Calculated properties

RbKAgBr3 (P21/m) was studied in r2SCAN+rVV10, where its electron effective mass m* equals 0.62 m_0.
Within r2SCAN+rVV10, PbKP (#186) is found to have a ΔE(VB1–VB2) of 0.55 eV.